## Pb2TiHfO6 (P4/mmm)
BLYP results
theoretical bandgap: 2.4 eV

## rhombohedral CHfSiW (R3m), +0.8% (0001) biaxial strain
r2SCAN results
theoretical bandgap: 0.0 eV

## Al2PAs (P-4m2), on the lattice of Ga2PAs
HSE06 results
theoretical bandgap: 2.1 eV

## trigonal HfN3TiZr (P3m1), +1.6% (0001) biaxial strain
WC results
theoretical bandgap: 0.0 eV